DFT-PBEsol predicts that SrTiO₃ (perovskite, 4 f.u. cell, 1 Nb in place of Ti, 1 N in place of O) (lowest-energy configuration found, zero stress, space group P1, pseudocubic axes a ≤ b ≤ c, single-domain response at 0 K and constant strain) (remark: the same calculation in r2SCAN+rVV10 missed its lab check; functionals disagree on whether it's polar; the cell is polar, so this may be a frozen ferroelectric's response; omits the quantum motion that keeps real SrTiO3 non-polar) has a ΔD/(ε0 ΔE) along b between E = ±1 MV/cm of 179, an induced polarization along b at 1 MV/cm (stiffer sense) of 14.64 μC cm⁻², a stored energy density ∫E dP from 0 to 1 MV/cm along b, on the stiffer side of the P–E curve of 5.27 J/cm³, a P_ind along b at 1 MV/cm (softer field polarity) of 16.93 μC cm⁻² and an ESD at 1 MV/cm along b (softer bias polarity) of 5.66 J/cm³.
DFT-PBEsol predicts that the rock-salt phase of MgO ((001) epilayer, biaxial strain -1%, SG I4/mmm, pseudocubic a ≤ b, single domain, T = 0 K, const. strain) (remark: not checked against measurements; r2SCAN+rVV10 misses the rise in permittivity seen in real (Be,Mg)O films) has an effective dielectric constant perpendicular to the film plane over a ±1 MV/cm field range of 11.2, a through-thickness polarization induced by a 1 MV/cm field of 0.91 μC cm⁻² and an energy-storage density W at 1 MV/cm normal to the film of 0.45 J/cm³.